Crystal & Symmetry & Case & Functional & Remark & Formation energy [eV/atom] & expt. \\
\hline
orthorhombic Ca$_{8}$Mg$_{2}$In & Imm2, orthorhombic & - & DFT-r2SCAN & - & -0.1 & - \\
tetragonal W$_{2}$Pt$_{6}$Cu$_{3}$Ag & I4mm, tetragonal & - & DFT-PBEsol & - & -0.2 & - \\
orthorhombic Rh$_{5}$In$_{6}$ & Immm, orthorhombic & - & SCAN & doubtful: it includes the strain energy of another functional's geometry & -0.5 & - \\
orthorhombic HfSc$_{2}$PdCu$_{2}$Zn$_{3}$ & Amm2, orthorhombic & - & SevenNet-0 (machine-learned potential) & - & -0.4 & - \\
orthorhombic thallium pentaphosphide & Pmc2$_{1}$, orthorhombic & - & DFT-HSE06 & - & -0.1 & - \\
tetragonal Ta$_{3}$Ru$_{4}$Al & P4/mmm, tetragonal & - & DFT-r2SCAN & - & -0.5 & - \\
TiSi2-type titanium digermanide & - & - & MACE-MPA-0 (machine-learned potential) & - & -0.4 & - \\
orthorhombic Bi$_{3}$Sb$_{5}$O$_{4}$S$_{8}$ & Imm2, orthorhombic & - & r2SCAN+D3(BJ) & - & -0.7 & - \\
orthorhombic monostrontium ruthenate & Imma, orthorhombic & - & DFT-PBEsol & - & -1.9 & - \\
orthorhombic MnPdCoNi$_{5}$ & Amm2, orthorhombic & - & DFT-PBEsol & - & 0.0 & - \\
monoclinic Ti$_{2}$STe$_{3}$ & Pm, monoclinic & 2D form, 1 layer thick & rVV10 & - & -0.7 & - \\
monoclinic CaAgGa$_{4}$ & C2/m, monoclinic & - & r2SCAN+D3(BJ)-ATM & - & -0.3 & - \\
Ba2Ti13O22 & Cmce & - & DFT-r2SCAN & - & -3.2 & - \\
trigonal HgZn$_{3}$Se$_{4}$ & P3m1, trigonal & - & r2SCAN+SOC & doubtful: it includes the strain energy of another functional's geometry & -0.7 & - \\
hexagonal NiPdGe & P$\bar{6}$2m, hexagonal & - & SOGGA & - & -0.4 & - \\
InPd4Sb3 & Imm2 & - & DFT-HSE06 & - & -0.6 & - \\
orthorhombic CuAsSe$_{2}$ & Pna2$_{1}$, orthorhombic & - & PET-OMAD-S (machine-learned potential) & doubtful: it relaxed to a cell whose proportions differ from the given one's by over 8% & -0.1 & CuAsSe2 (phase not stated): formation enthalpy = -73.8 kJ/mol (298 K, EMF) \\
trigonal ZnHg$_{5}$Te$_{6}$ & P31m, trigonal & - & DFT-r2SCAN & - & -0.2 & - \\
tetragonal Cs$_{4}$RhO$_{4}$ & I4/m, tetragonal & - & MACE-MPA-0 (machine-learned potential) & not the ground state & -1.2 & - \\
monoclinic In$_{6}$GaSn$_{2}$ & C2/m, monoclinic & - & DFT-r2SCAN & - & 0.1 & - \\
orthorhombic YSc$_{2}$N$_{3}$ & Cmcm, orthorhombic & - & DFT-HSE06 & - & -1.9 & - \\
monoclinic PdNb$_{2}$S$_{6}$ & C2/m, monoclinic & - & r2SCAN+D3(BJ) & - & -1.0 & - \\
monoclinic HfV$_{2}$O$_{6}$ & C2/m, monoclinic & - & DFT-HSE06 & - & -2.9 & - \\
monoclinic Ba$_{2}$Ir$_{3}$O$_{8}$ & C2/m, monoclinic & - & DFT-PBEsol & - & -1.5 & - \\